Simulation summary

crystal & space group & system & theory & remark & result \\
\hline
Cu$_{2}$LaSb$_{2}$ & #129 & - & r2SCAN, with independent particles & - & film k at 193 nm 2.27; Re(ñ) of the film at 193 nm 1.39; thickness for OD 3 at 193 nm 48 nm \\
pyrochlore In$_{2}$Mn$_{2}$O$_{7}$ & - & temperature: 300, mass of: In, mass: 29.0 & Boltzmann equation in r2SCAN, with In's mass set to 29 & without scattering by spins & directionally averaged κ$_{L}$ at 300 K from the r2SCAN phonon BTE with one element's mass altered 4.80 W m⁻¹ K⁻¹; largest eigenvalue of κ$_{lat}$ (r2SCAN, phonon BTE, T = 300 K, one element's mass altered) 4.80 W m⁻¹ K⁻¹; r2SCAN BTE phonon thermal conductivity κ$_{ph}$ in the direction of poorest heat conduction at 300 K, with one element assigned a different mass 4.80 W m⁻¹ K⁻¹; ratio of κ$_{ph}$ along the most conductive direction to that along the least conductive at 300 K with one element assigned a different mass (Boltzmann transport, r²SCAN meta-GGA) 1.00; orientationally averaged lattice thermal conductivity κ$_{l}$ at 300 K with monoisotopic elements and mass substitution on one species (Peierls–Boltzmann equation, r2SCAN) 4.80 W m⁻¹ K⁻¹; r2SCAN phonon thermal conductivity in the a direction at 300 K from Boltzmann transport theory with one element's mass artificially altered 4.80 W m⁻¹ K⁻¹ \\
orthorhombic perovskite cadmium metastannate & - & - & strained cells' levels (r2SCAN, without spin-orbit coupling) & - & electron deformation potential 7.3 eV \\
AuIn$_{4}$Ir & #123 & - & Ziman's formula (on r2SCAN's electron-phonon coupling, with PBEsol's spin-orbit correction) & - & r2SCAN phonon-limited temperature coefficient of resistivity α at 300 K with any correction for spin-orbit coupling 0.345 % per K \\
NbO$_{4}$Sr$_{2}$ & #139 & - & r2SCAN+rVV10 & - & volume per atom 14.5 A^3/atom \\
BeIrSr & #129 & - & vdW-DF3-opt2 & - & volume per atom 24.1 A^3/atom \\
Rb2GeTeO6 & R3 & - & PBEsol, with the gap widened to HSE06's & - & ε$_{∞}$ (scissor-corrected to the HSE06 gap) 3.0; ε$_{static}$ (E$_{g}$ widened to the HSE06 value) 8.0 \\
Al$_{3}$Au$_{2}$La(20-21) & #191 & - & DFT (r2SCAN) & - & surface energy per unit area 1.19 J/m^2 \\
A15 AuTa$_{3}$(221) & - & - & DFT (r2SCAN) & - & surface energy per unit area 2.52 J/m^2 \\
TiGe2O6 & P42/mnm & - & r2SCAN+U & - & density ρ 5.50 g/cc; signed distance to the hull of all other phases (positive above) 29 meV per atom \\
Ca$_{30}$FeO$_{32}$V & #123 & - & r2SCAN+U & - & G-modulus 82 GPa; Young's modulus E 200 GPa \\
SSc$_{2}$Si(100) & #141 & - & DFT (r2SCAN) & - & surface energy per unit area 0.79 J/m^2 \\